Computed values

| crystal | system | method | remark | energy relative to the bulk rutile (P42/mnm) phase and free HF at 0 K [meV per cation] |
|---|---|---|---|---|
| a free-standing (100) film of 6 cation layers cut from rutile (P42/mnm) TiO2 | 2×2 cell, with 5 HF taken up on each face per 54 Å² cell | r2SCAN+rVV10 | not checked against measurements; these methods wrongly put other TiO2 phases below rutile | -245.5 |